{"compound": "hydroxylated bixbyite In₂O₃(111) (3.4 bridging OH nm⁻²) after exchange of 3.4 OH nm⁻² for Br", "system": "reaction OH(surface) + HBr(g) → Br(surface) + H2O(g), 1.78 nm² cell", "method": "r2SCAN+rVV10", "remark": "not checked against measurements", "average ΔE of reaction over the coverage range from zero to the present coverage [eV]": -0.87, "average ΔE of reaction over the coverage range from 2.3 per nm² to the present coverage [eV]": -0.40}